Computed values

Within r2SCAN, a (11$\bar{2}$0)-oriented CNTaTi surface (space group #160) (6.1 Å film) (remark: doubtful: it includes the strain energy of another functional's geometry) is found to have a surface energy γ of 3.18 J/m2.

In experiments on Cu (Fm-3m), the mean surface energy is 1.67 J/m² (near melting point). Within PBEsol+D3(BJ), a (111) slab of Cu (copper) (4.1 Å film) (remark: doubtful: it includes the strain energy of another functional's geometry) is found to have a surface energy γ of 2.47 J/m2.

Within MACE-MPA-0 (machine-learned potential), the (11-20) surface of Nb3W2Mo (space group P3m1) (4.6 Å film) is found to have a surface energy γ of 2.43 J/m2.

a (100)-oriented CN$_4$Si$_2$ surface (space group #41) (5.5 Å film) was studied in MACE-MPA-0 (machine-learned potential), where its surface energy γ equals 1.21 J/m2.

A (100) slab of WAs$_2$ (tungsten diarsenide) (space group #12) (4.0 Å film) was studied in PET-OMat-S (machine-learned potential), where its surface energy γ equals 1.07 J/m2.

a (11$\bar{2}$0)-oriented NiPd surface (space group #166) (8.1 Å film) was studied in PW91 (remark: doubtful: it includes the strain energy of another functional's geometry), where its surface energy γ equals 1.87 J/m2.

a (11$\bar{2}$0)-oriented AsGa$_3$PSb surface (space group #156) (4.1 Å film) was studied in PBEsol, where its surface energy γ equals 0.50 J/m2.

Within LAK, the (010) surface of Ga2AlAs2Sb (space group Imm2) (10.3 Å film) (remark: doubtful: it includes the strain energy of another functional's geometry) is found to have a surface energy γ of 0.66 J/m2.

Within LDA, a (11$\bar{2}$0)-oriented ordered Hg$_{0.6}$Zn$_{0.4}$Se$_{0.2}$Te$_{0.8}$ surface (space group #160) (8.8 Å film) (remark: doubtful: it includes the strain energy of another functional's geometry) is found to have a surface energy γ of 0.23 J/m2.

In experiments on Al2O3 (phase not stated), the mean surface energy is 0.905 J/m² (face). Within r2SCAN, a (11$\bar{2}$0) slab of Al$_2$O$_3$ (aluminium oxide) (space group #160) (4.5 Å film) is found to have a surface energy γ of 1.67 J/m2.

a (010)-oriented AlCu$_3$ surface (space group #11) (5.4 Å film) was studied in PET-OMAD-S (machine-learned potential), where its surface energy γ equals 1.72 J/m2.

Within PBEsol, a (001) slab of cassiterite (stannic oxide) (8.0 Å film) is found to have a surface energy γ of 2.07 J/m2.

a (001)-oriented AgAu$_2$Sn surface (space group #63) (7.4 Å film) was studied in PBEsol, where its surface energy γ equals 0.69 J/m2.

Within SevenNet-l3i5 (machine-learned potential), the (100) surface of PbCaO2 (space group Pmma) (7.4 Å film) is found to have a surface energy γ of 0.32 J/m2.

The (001) surface of Ba2SnO4 (space group I4/mmm) (13.4 Å film) was studied in PBEsol (remark: doubtful: it includes the strain energy of another functional's geometry), where its surface energy γ equals 0.55 J/m2.

The (110) surface of zinc-blende GaSb (space group F-43m) (8.8 Å film) was studied in PBE+D3 (remark: doubtful: it includes the strain energy of another functional's geometry), where its surface energy γ equals 0.61 J/m2.

A (001) slab of FeB (iron monoboride) (space group #63) (8.8 Å film) was studied in PET-OMat-S (machine-learned potential), where its surface energy γ equals 3.03 J/m2.

Within PBE, a (110)-oriented ordered Si$_{0.5}$Ge$_{0.5}$C surface (space group #123) (4.2 Å film) is found to have a surface energy γ of 0.90 J/m2.

a (11$\bar{2}$0)-oriented wurtzite boron phosphide surface (4.8 Å film) was studied in PBE+D4, where its surface energy γ equals 2.20 J/m2.

Within PET-OMat-S (machine-learned potential), a (001) slab of SrSi$_2$ (strontium disilicide) (space group #212) (4.9 Å film) is found to have a surface energy γ of 0.72 J/m2.

a (010)-oriented GeN$_2$OSi surface (space group #9) (8.6 Å film) was studied in PBE, where its surface energy γ equals 1.73 J/m2.

Within r2SCAN, a (010)-oriented orthorhombic barium iodide surface (space group #62) (10.9 Å film) (remark: doubtful: it includes the strain energy of another functional's geometry) is found to have a surface energy γ of 0.15 J/m2.

a (010)-oriented ordered TiSi$_{0.5}$Ge$_{0.5}$ surface (space group #65) (8.6 Å film) was studied in PBE (remark: doubtful: it includes the strain energy of another functional's geometry), where its surface energy γ equals 0.98 J/m2.

Within MACE-MPA-0 (machine-learned potential), a (110) slab of NbP (niobium phosphide) (space group #109) (4.7 Å film) is found to have a surface energy γ of 1.75 J/m2.